First-principles data

a collision-limit estimate on r2SCAN-D4//PBE0-D3(BJ) predicts that the gas-phase reaction Ag(hfac)(py) → Ag(hfac) + pyridine (hfac: hexafluoroacetylacetonato, py: pyridine) (remark: not checked against measurements) has a log₁₀ of the upper-bound high-pressure-limit rate coefficient in s⁻¹ at 200 °C of 4.0, a log₁₀ of the upper-bound high-pressure-limit rate coefficient in s⁻¹ at 300 °C of 6.6 and a log₁₀ of the upper-bound high-pressure-limit rate coefficient in s⁻¹ at 400 °C of 8.4.

a collision-limit estimate on PBE0-D3(BJ) predicts that the gas-phase reaction ZrCl3(Me-amd) → ZrCl2(Me-amd) + Cl (Me-amd: N,N'-dimethylacetamidinato) (remark: not checked against measurements) has a log₁₀ of the upper-bound high-pressure-limit rate coefficient in s⁻¹ at 200 °C of -34.0, a log₁₀ of the upper-bound high-pressure-limit rate coefficient in s⁻¹ at 300 °C of -25.2 and a log₁₀ of the upper-bound high-pressure-limit rate coefficient in s⁻¹ at 400 °C of -19.1.

a collision-limit estimate on ωB97M-V//PBE0-D3(BJ) predicts that the gas-phase reaction SiF3(OPh) → SiF3 + OPh (remark: not checked against measurements) has a log₁₀ of the upper-bound high-pressure-limit rate coefficient in s⁻¹ at 200 °C of -30.3, a log₁₀ of the upper-bound high-pressure-limit rate coefficient in s⁻¹ at 300 °C of -21.6 and a log₁₀ of the upper-bound high-pressure-limit rate coefficient in s⁻¹ at 400 °C of -15.5.

a collision-limit estimate on PBE0-D3(BJ) predicts that the gas-phase reaction BMe2(tBu) → BMe2 + tBu (remark: not checked against measurements) has a log₁₀ of the upper-bound high-pressure-limit rate coefficient in s⁻¹ at 200 °C of -20.2, a log₁₀ of the upper-bound high-pressure-limit rate coefficient in s⁻¹ at 300 °C of -13.1 and a log₁₀ of the upper-bound high-pressure-limit rate coefficient in s⁻¹ at 400 °C of -8.2.

a collision-limit estimate on ωB97M(2)//PBE0-D3(BJ) predicts that the gas-phase reaction Ge(CF3)Cl3 → GeCl3 + CF3 (remark: not checked against measurements) has a log₁₀ of the upper-bound high-pressure-limit rate coefficient in s⁻¹ at 200 °C of -12.5, a log₁₀ of the upper-bound high-pressure-limit rate coefficient in s⁻¹ at 300 °C of -6.9 and a log₁₀ of the upper-bound high-pressure-limit rate coefficient in s⁻¹ at 400 °C of -3.0.

a collision-limit estimate on PBE0-D3(BJ) gives the gas-phase reaction [Ga(OEt)]2 → 2 Ga(OEt) (remark: not checked against measurements) a log₁₀ of the upper-bound high-pressure-limit rate coefficient in s⁻¹ at 200 °C of 5.8, a log₁₀ of the upper-bound high-pressure-limit rate coefficient in s⁻¹ at 300 °C of 8.1 and a log₁₀ of the upper-bound high-pressure-limit rate coefficient in s⁻¹ at 400 °C of 9.7.

a collision-limit estimate on r2SCAN-D4//PBE0-D3(BJ) predicts that the gas-phase reaction Zr(NMe2)4(NH2Me) → Zr(NMe2)4 + MeNH2 (remark: not checked against measurements; at the collision or kT/h limit) has a log₁₀ of the upper-bound high-pressure-limit rate coefficient in s⁻¹ at 200 °C of 13.0.

a collision-limit estimate on r2SCAN-D4//PBE0-D3(BJ) gives the gas-phase reaction CHBr3 → CBr3 + H (remark: not checked against measurements) a log₁₀ of the upper-bound high-pressure-limit rate coefficient in s⁻¹ at 200 °C of -23.6, a log₁₀ of the upper-bound high-pressure-limit rate coefficient in s⁻¹ at 300 °C of -16.5 and a log₁₀ of the upper-bound high-pressure-limit rate coefficient in s⁻¹ at 400 °C of -11.5.

a collision-limit estimate on ωB97M(2)//PBE0-D3(BJ) gives the gas-phase reaction Ni(PMe3)4 → Ni(PMe3)3 + PMe3 (remark: not checked against measurements) a log₁₀ of the upper-bound high-pressure-limit rate coefficient in s⁻¹ at 200 °C of 1.6, a log₁₀ of the upper-bound high-pressure-limit rate coefficient in s⁻¹ at 300 °C of 5.1 and a log₁₀ of the upper-bound high-pressure-limit rate coefficient in s⁻¹ at 400 °C of 7.6.

a collision-limit estimate on ωB97M-V//PBE0-D3(BJ) gives the gas-phase reaction [Ga(SMe)3]2 → 2 Ga(SMe)3 (remark: not checked against measurements) a log₁₀ of the upper-bound high-pressure-limit rate coefficient in s⁻¹ at 200 °C of 6.9, a log₁₀ of the upper-bound high-pressure-limit rate coefficient in s⁻¹ at 300 °C of 9.0 and a log₁₀ of the upper-bound high-pressure-limit rate coefficient in s⁻¹ at 400 °C of 10.4.

a collision-limit estimate on CCSD(T)//PBE0-D3(BJ) predicts that the gas-phase reaction LaH3 → LaH2 + H (remark: not checked against measurements) has a log₁₀ of the upper-bound high-pressure-limit rate coefficient in s⁻¹ at 200 °C of -15.6, a log₁₀ of the upper-bound high-pressure-limit rate coefficient in s⁻¹ at 300 °C of -10.1 and a log₁₀ of the upper-bound high-pressure-limit rate coefficient in s⁻¹ at 400 °C of -6.1.

a collision-limit estimate on PBE0-D3(BJ) predicts that the gas-phase reaction ZnHF → ZnH + F (remark: not checked against measurements) has a log₁₀ of the upper-bound high-pressure-limit rate coefficient in s⁻¹ at 200 °C of -40.4, a log₁₀ of the upper-bound high-pressure-limit rate coefficient in s⁻¹ at 300 °C of -30.5 and a log₁₀ of the upper-bound high-pressure-limit rate coefficient in s⁻¹ at 400 °C of -23.5.

a collision-limit estimate on ωB97M-V//PBE0-D3(BJ) predicts that the gas-phase reaction SbMeCl2 → SbCl2 + Me (remark: not checked against measurements) has a log₁₀ of the upper-bound high-pressure-limit rate coefficient in s⁻¹ at 200 °C of -9.3, a log₁₀ of the upper-bound high-pressure-limit rate coefficient in s⁻¹ at 300 °C of -4.6 and a log₁₀ of the upper-bound high-pressure-limit rate coefficient in s⁻¹ at 400 °C of -1.3.

a collision-limit estimate on PBE0-D3(BJ) predicts that the gas-phase reaction Cu(acac)(NH3) → Cu(acac) + NH3 (acac: acetylacetonato) (remark: not checked against measurements) has a log₁₀ of the upper-bound high-pressure-limit rate coefficient in s⁻¹ at 200 °C of 4.2, a log₁₀ of the upper-bound high-pressure-limit rate coefficient in s⁻¹ at 300 °C of 6.4 and a log₁₀ of the upper-bound high-pressure-limit rate coefficient in s⁻¹ at 400 °C of 7.9.

a collision-limit estimate on CCSD(T)//PBE0-D3(BJ) predicts that the gas-phase reaction SnMe3(hfac) → SnMe3 + hfac (hfac: hexafluoroacetylacetonato) (remark: not checked against measurements) has a log₁₀ of the upper-bound high-pressure-limit rate coefficient in s⁻¹ at 200 °C of -19.4, a log₁₀ of the upper-bound high-pressure-limit rate coefficient in s⁻¹ at 300 °C of -12.5 and a log₁₀ of the upper-bound high-pressure-limit rate coefficient in s⁻¹ at 400 °C of -7.7.

a collision-limit estimate on PBE0-D3(BJ) gives the gas-phase reaction Mo(CO)5(SMe2) → Mo(CO)4(SMe2) + CO (remark: not checked against measurements) a log₁₀ of the upper-bound high-pressure-limit rate coefficient in s⁻¹ at 200 °C of 0.4, a log₁₀ of the upper-bound high-pressure-limit rate coefficient in s⁻¹ at 300 °C of 3.5 and a log₁₀ of the upper-bound high-pressure-limit rate coefficient in s⁻¹ at 400 °C of 5.7.

a collision-limit estimate on ωB97M(2)//PBE0-D3(BJ) predicts that the gas-phase reaction SeEt2 → SeEt + Et (remark: not checked against measurements) has a log₁₀ of the upper-bound high-pressure-limit rate coefficient in s⁻¹ at 200 °C of -10.1, a log₁₀ of the upper-bound high-pressure-limit rate coefficient in s⁻¹ at 300 °C of -4.8 and a log₁₀ of the upper-bound high-pressure-limit rate coefficient in s⁻¹ at 400 °C of -1.1.

a collision-limit estimate on ωB97M(2)//PBE0-D3(BJ) gives the gas-phase reaction GaCl2(StBu) → GaCl2 + StBu (remark: not checked against measurements) a log₁₀ of the upper-bound high-pressure-limit rate coefficient in s⁻¹ at 200 °C of -16.8, a log₁₀ of the upper-bound high-pressure-limit rate coefficient in s⁻¹ at 300 °C of -10.4 and a log₁₀ of the upper-bound high-pressure-limit rate coefficient in s⁻¹ at 400 °C of -6.0.

a collision-limit estimate on r2SCAN-D4//PBE0-D3(BJ) predicts that the gas-phase reaction ZrCp2Cl2 → ZrCp2Cl + Cl (remark: not checked against measurements) has a log₁₀ of the upper-bound high-pressure-limit rate coefficient in s⁻¹ at 200 °C of -29.7, a log₁₀ of the upper-bound high-pressure-limit rate coefficient in s⁻¹ at 300 °C of -21.5 and a log₁₀ of the upper-bound high-pressure-limit rate coefficient in s⁻¹ at 400 °C of -15.8.

a collision-limit estimate on PBE0-D3(BJ) predicts that the gas-phase reaction GaBr → Ga + Br (remark: not checked against measurements) has a log₁₀ of the upper-bound high-pressure-limit rate coefficient in s⁻¹ at 200 °C of -29.7, a log₁₀ of the upper-bound high-pressure-limit rate coefficient in s⁻¹ at 300 °C of -22.0 and a log₁₀ of the upper-bound high-pressure-limit rate coefficient in s⁻¹ at 400 °C of -16.5.

a collision-limit estimate on ωB97M-V//PBE0-D3(BJ) gives the gas-phase reaction Te(iBu)2 → Te(iBu) + iBu (remark: not checked against measurements) a log₁₀ of the upper-bound high-pressure-limit rate coefficient in s⁻¹ at 200 °C of -3.6, a log₁₀ of the upper-bound high-pressure-limit rate coefficient in s⁻¹ at 300 °C of 0.6 and a log₁₀ of the upper-bound high-pressure-limit rate coefficient in s⁻¹ at 400 °C of 3.6.

a collision-limit estimate on ωB97M(2)//PBE0-D3(BJ) gives the gas-phase reaction GeMe3(O2CH) → GeMe3 + O2CH (remark: not checked against measurements) a log₁₀ of the upper-bound high-pressure-limit rate coefficient in s⁻¹ at 200 °C of -30.5, a log₁₀ of the upper-bound high-pressure-limit rate coefficient in s⁻¹ at 300 °C of -21.8 and a log₁₀ of the upper-bound high-pressure-limit rate coefficient in s⁻¹ at 400 °C of -15.8.

a collision-limit estimate on r2SCAN-D4//PBE0-D3(BJ) predicts that the gas-phase reaction Rh(allyl)(CO)3 → Rh(CO)3 + allyl (remark: not checked against measurements) has a log₁₀ of the upper-bound high-pressure-limit rate coefficient in s⁻¹ at 200 °C of -3.8, a log₁₀ of the upper-bound high-pressure-limit rate coefficient in s⁻¹ at 300 °C of 0.4 and a log₁₀ of the upper-bound high-pressure-limit rate coefficient in s⁻¹ at 400 °C of 3.3.

a collision-limit estimate on ωB97M(2)//PBE0-D3(BJ) predicts that the gas-phase reaction PdMe2(tmeda) → PdMe2 + tmeda (tmeda: tetramethylethylenediamine) (remark: not checked against measurements) has a log₁₀ of the upper-bound high-pressure-limit rate coefficient in s⁻¹ at 200 °C of -1.5, a log₁₀ of the upper-bound high-pressure-limit rate coefficient in s⁻¹ at 300 °C of 2.2 and a log₁₀ of the upper-bound high-pressure-limit rate coefficient in s⁻¹ at 400 °C of 4.8.